{"compound": "Ta3NbRh4In2", "space_group": "Amm2", "method": "r²SCAN", "D(E) averaged from about 0.4 eV below to about 0.4 eV above EF [states/eV per atom]": 0.663, "max. Γ phonon freq. (computed cell) [cm⁻¹]": 243.1, "formation energy referenced to the I4/mmm phases of Ta2Rh2In and Nb2Rh2In [meV per atom]": 1.273}